{"compound": "HfRu3C", "space_group": "No. 221", "system": "neutral Hf-on-Ru antisite defect, 40-atom supercell", "method": "HSE", "D(E) averaged from about 0.4 eV below to about 0.4 eV above EF [states/eV per atom]": 0.255}
{"compound": "Mn3Fe3Ni", "space_group": "No. 160", "method": "r²SCAN", "remark": "doubtful: the cell may not be fully relaxed", "D(E) averaged from about 0.4 eV below to about 0.4 eV above EF [states/eV per atom]": 0.974, "spin polarization around the Fermi energy [%]": -11.43, "maximum site-projected spin moment [Bohr magnetons]": 3.542}
{"compound": "TiMnSb", "space_group": "No. 62", "method": "GGA-PBEsol", "D(E) averaged from about 0.4 eV below to about 0.4 eV above EF [states/eV per atom]": 0.666, "spin polarization around the Fermi energy [%]": -23.15, "G_VRH [GPa]": 50.33, "Hill Young's modulus EH [GPa]": 133.1, "maximum site-projected spin moment [Bohr magnetons]": 2.374, "Poisson's ratio (Voigt–Reuss–Hill average)": 0.323}
{"compound": "Y8CoIr3Pd2", "space_group": "Pm", "method": "vdW-DF-C09", "D(E) averaged from about 0.4 eV below to about 0.4 eV above EF [states/eV per atom]": 0.567}
{"compound": "Mg2Pd5Au5", "space_group": "No. 12", "system": "neutral Pd-on-Mg antisite defect, 36-atom supercell", "method": "r2SCAN+rVV10", "D(E) averaged from about 0.4 eV below to about 0.4 eV above EF [states/eV per atom]": 0.396}
{"compound": "Ga3Al3NAs5", "space_group": "No. 6", "method": "r2SCAN+SOC", "D(E) averaged from about 0.4 eV below to about 0.4 eV above EF [states/eV per atom]": 0.020}
{"compound": "Ba2Ag4Ga3Al", "space_group": "C222", "method": "GGA-PBEsol", "D(E) averaged from about 0.4 eV below to about 0.4 eV above EF [states/eV per atom]": 0.596}
{"compound": "Bi4S3OTe2", "space_group": "No. 21", "method": "r²SCAN", "D(E) averaged from about 0.4 eV below to about 0.4 eV above EF [states/eV per atom]": 0.375}
{"compound": "CaCu3", "space_group": "No. 166", "system": "Cd substitutional on Ca, 1 of 8 replaced", "method": "SCAN+rVV10", "D(E) averaged from about 0.4 eV below to about 0.4 eV above EF [states/eV per atom]": 0.378}
{"compound": "CaY2Cu", "space_group": "No. 123", "system": "Li substitutional on Cu, 1 of 8 replaced", "method": "LDA", "D(E) averaged from about 0.4 eV below to about 0.4 eV above EF [states/eV per atom]": 1.335}
{"compound": "SrCaNi4Sn2", "space_group": "No. 187", "system": "neutral missing Ni atom (7-fold site), 32-atom supercell", "method": "rev-vdW-DF2", "D(E) averaged from about 0.4 eV below to about 0.4 eV above EF [states/eV per atom]": 0.663}
{"compound": "AgAl4", "space_group": "C2/m", "system": "Ge substituting for Al, 1 in 24", "method": "HSE", "D(E) averaged from about 0.4 eV below to about 0.4 eV above EF [states/eV per atom]": 0.310}
{"compound": "TaIr4Al5", "space_group": "No. 123", "system": "Nb substitutional on Ta, 1 of 4 replaced", "method": "r²SCAN", "D(E) averaged from about 0.4 eV below to about 0.4 eV above EF [states/eV per atom]": 0.248}
{"compound": "Sr2Pd3ZnAl4", "space_group": "No. 115", "method": "LDA", "D(E) averaged from about 0.4 eV below to about 0.4 eV above EF [states/eV per atom]": 0.554}
{"compound": "TiAl5", "space_group": "No. 12", "system": "Ga substitutional on Al (site 1 of 3), 1 of 30 replaced", "method": "r2SCAN+SOC", "D(E) averaged from about 0.4 eV below to about 0.4 eV above EF [states/eV per atom]": 0.584}
{"compound": "PdCu4Ni2", "space_group": "No. 2", "method": "GGA-PBEsol", "D(E) averaged from about 0.4 eV below to about 0.4 eV above EF [states/eV per atom]": 0.937}